Crystal & Symmetry & System & Functional & Result \\
\hline
ZnCu$_{4}$La$_{5}$ & P4/mmm & (110) face, 10.2 Å film & HSEsol & calculated E$_{g}$ 0.00 eV \\
Bi$_{2}$ZnPd$_{9}$ & P4/mmm & Pd$_\text{Bi}$[0], 24-atom cell, from the pure elements & DFT-PBEsol & formation energy 1.43 eV \\
V$_{2}$MgSr$_{2}$O$_{8}$ & R$\bar{3}$m & - & PBEsol+U & average electron effective mass 1.89 m_e \\
face-centered cubic iridium & - & Ag$_\text{Ir}$, 6.25% Ag & hybrid DFT (HSE06) & D(E) averaged from about 0.4 eV below to about 0.4 eV above E$_{F}$ 0.664 states/eV per atom \\